| compound | symmetry | theory | volume [Å³ per atom] |
|---|---|---|---|
| Au2 Pt1 | C2/m, monoclinic | HSE06 | 16.7 |
| Ge2 Nb1 Ti2 Zr1 | I4mm, tetragonal | PBEsol | 16.7 |